Calculated properties

Task: estimate the DFT-PBEsol result for the solute Ru on the (111) surface of Ir [Fm-3m] (unreconstructed, with the B step (close-packed, with a triangular microfacet), on the vicinal (332) surface with terraces 12.5 Å wide, one Ru per 8.1 Å of step, with Ru as an adatom on the terrace, in an hcp hollow) (remark: converged only to about 0.04 eV).
Answer: work function minus that of the bare surface -0.56 eV